First-principles data

Calculations on modified spinel Zn2SiO4 with r2SCANh yield a calculated energy gap of 3.9 eV. Measurements on Zn2SiO4 (willemite, R-3) find a band gap of 5.4 eV.
With DD-RSH-CAM, we obtain for Li2MgH4 [I4/mmm] a calculated energy gap of 4.6 eV.
Calculations on MgCdC2N4 [R-3m] (1/1 SL) with DFT-HSE06 yield a calculated energy gap of 4.3 eV.
Calculations on YHfN2 [R-3m] with DFT-HSE06 yield a calculated energy gap of 0.0 eV.